First-principles data

Crystal; Case; Method; Remark; Result
amorphous ternary oxide containing indium and gallium in a mole ratio of 2 to 1; "O atom (bonded to 2 In and 2 Ga; 3.89 Å from the defect) at interstitial H (charge -1; as a hydroxyl; nearest metals Ga at 2.3 Å, In at 2.6 Å, Ga at 2.7 Å, In at 3.0 Å and Ga at 3.5 Å)"; DFT-r2SCAN; "such values missed their lab check; a learned potential made the glass; it may ionize in a larger cell; metals trap two of the electrons, and in HSE06 such forms are almost never as stable as charge +1; includes a lasting rearrangement of the glass"; "electric quadrupole coupling constant C_Q of the O-17 nucleus 4.23 MHz; η (EFG) 0.69"
amorphous InGaZnO4 of low density (5.24 g/cm³); O atom (bonded to 2 In and 1 Ga at 1.85 to 2.13 Å) (the higher in coupling of 2 such), defect-free, quenched sample 8; HSE06 on r²SCAN geometries; "such values missed their lab check; a learned potential made the glass"; electric quadrupole coupling constant C_Q of the O-17 nucleus 5.20 MHz